Crystal  Space group  Functional  Result
MgScZrS4 (magnesium scandium zirconium sulfide)  Imma, no. 74  DFT-r2SCAN  average QTAIM atomic volume of Mg 6.5 Å^3; average QTAIM atomic volume of Sc 10.3 Å^3; average QTAIM atomic volume of Zr 13.3 Å^3; average QTAIM atomic volume of S 30.3 Å^3
Cu7As  Fm-3m  DFT-r2SCAN  average QTAIM atomic volume of Cu 11.6 Å^3; average QTAIM atomic volume of As 15.7 Å^3
Mn3Cr3O8 (manganese chromium oxide)  C2/m, no. 12  r2SCAN+U  average QTAIM atomic volume of Mn 10.5 Å^3; average QTAIM atomic volume of Cr 7.8 Å^3; average QTAIM atomic volume of O 12.2 Å^3
Ta2ZnC (tantalum zinc carbide)  P6_3/mmc, no. 194  DFT-r2SCAN  average QTAIM atomic volume of Ta 14.1 Å^3; average QTAIM atomic volume of Zn 17.7 Å^3; average QTAIM atomic volume of C 11.0 Å^3
Fe3Al5O12 (iron aluminum oxide)  C2/m, no. 12  r2SCAN+U  average QTAIM atomic volume of Fe 9.3 Å^3; average QTAIM atomic volume of Al 3.2 Å^3; average QTAIM atomic volume of O 12.8 Å^3
EuRhTeO6  P-31c  DFT-r2SCAN  average QTAIM atomic volume of Eu 16.3 Å^3; average QTAIM atomic volume of Rh 11.7 Å^3; average QTAIM atomic volume of Te 8.7 Å^3; average QTAIM atomic volume of O 13.6 Å^3
scandium sesquisulfide (Sc2S3)  Pnma, no. 62  DFT-r2SCAN  average QTAIM atomic volume of Sc 10.3 Å^3; average QTAIM atomic volume of S 26.3 Å^3
NpSnCl6 (neptunium tin chloride)  R-3, no. 148  r2SCAN+U  average QTAIM atomic volume of Np 18.5 Å^3; average QTAIM atomic volume of Sn 22.3 Å^3; average QTAIM atomic volume of Cl 33.1 Å^3
intermetallic Zr2Pt2Ag  P4/mbm, no. 127  DFT-r2SCAN  average QTAIM atomic volume of Zr 13.4 Å^3; average QTAIM atomic volume of Pt 23.6 Å^3; average QTAIM atomic volume of Ag 21.1 Å^3
HfPd7Sb2 (hafnium palladium antimonide)  I4/mmm, no. 139  DFT-r2SCAN  average QTAIM atomic volume of Hf 12.4 Å^3; average QTAIM atomic volume of Pd 18.1 Å^3; average QTAIM atomic volume of Sb 19.9 Å^3
intermetallic MgNi6Ga6  Immm, no. 71  DFT-r2SCAN  average QTAIM atomic volume of Mg 5.8 Å^3; average QTAIM atomic volume of Ni 12.7 Å^3; average QTAIM atomic volume of Ga 14.6 Å^3
C14H13BrN2PdS  P-1, no. 2  r2SCAN+rVV10  average QTAIM atomic volume of N 11.8 Å^3; average QTAIM atomic volume of H 6.8 Å^3; average QTAIM atomic volume of Pd 21.2 Å^3; average QTAIM atomic volume of C 10.2 Å^3; average QTAIM atomic volume of S 20.5 Å^3; average QTAIM atomic volume of Br 38.5 Å^3
Li2PaRuO6 (lithium protactinium ruthenium oxide)  R-3, no. 148  DFT-r2SCAN  average QTAIM atomic volume of Li 3.0 Å^3; average QTAIM atomic volume of Pa 15.9 Å^3; average QTAIM atomic volume of Ru 9.7 Å^3; average QTAIM atomic volume of O 13.8 Å^3
Ce2SeF4  R-3m, no. 166  r2SCAN+U  average QTAIM atomic volume of Ce 17.5 Å^3; average QTAIM atomic volume of Se 32.1 Å^3; average QTAIM atomic volume of F 12.0 Å^3
SrScPO  Pmc2_1, no. 26  DFT-r2SCAN  average QTAIM atomic volume of Sr 20.2 Å^3; average QTAIM atomic volume of Sc 11.4 Å^3; average QTAIM atomic volume of P 44.9 Å^3; average QTAIM atomic volume of O 18.5 Å^3
Ho3AlC (holmium aluminum carbide)  Pm-3m, no. 221  DFT-r2SCAN  average QTAIM atomic volume of Ho 18.3 Å^3; average QTAIM atomic volume of Al 40.8 Å^3; average QTAIM atomic volume of C 17.5 Å^3
Sn6Te5Se  C2/m, no. 12  r2SCAN+rVV10  average QTAIM atomic volume of Sn 25.5 Å^3; average QTAIM atomic volume of Te 37.2 Å^3; average QTAIM atomic volume of Se 31.4 Å^3
Zr2Co3Ge (zirconium cobalt germanide)  R-3m, no. 166  DFT-r2SCAN  average QTAIM atomic volume of Zr 13.6 Å^3; average QTAIM atomic volume of Co 13.8 Å^3; average QTAIM atomic volume of Ge 15.4 Å^3
CaAu2F8 (calcium gold fluoride)  P4/mcc, no. 124  DFT-r2SCAN  average QTAIM atomic volume of Ca 11.3 Å^3; average QTAIM atomic volume of Au 17.8 Å^3; average QTAIM atomic volume of F 14.8 Å^3
CoMnWO6 (cobalt manganese tungsten oxide)  P-31c, no. 163  r2SCAN+U  average QTAIM atomic volume of Co 9.4 Å^3; average QTAIM atomic volume of Mn 6.6 Å^3; average QTAIM atomic volume of W 8.5 Å^3; average QTAIM atomic volume of O 11.7 Å^3
Pd3Cu  I4/mmm  DFT-r2SCAN  average QTAIM atomic volume of Pd 15.1 Å^3; average QTAIM atomic volume of Cu 11.2 Å^3
CoCO3  Cmcm  r2SCAN+U  average QTAIM atomic volume of Co 9.3 Å^3; average QTAIM atomic volume of C 3.1 Å^3; average QTAIM atomic volume of O 12.2 Å^3
Li4MnNp3Se8 (lithium manganese neptunium selenide)  R-3m, no. 166  DFT-r2SCAN  average QTAIM atomic volume of Li 4.1 Å^3; average QTAIM atomic volume of Mn 13.4 Å^3; average QTAIM atomic volume of Np 20.9 Å^3; average QTAIM atomic volume of Se 34.9 Å^3
Y4SnSe2S  Imma, no. 74  r2SCAN+rVV10  average QTAIM atomic volume of Y 16.2 Å^3; average QTAIM atomic volume of Sn 38.4 Å^3; average QTAIM atomic volume of Se 32.4 Å^3; average QTAIM atomic volume of S 29.0 Å^3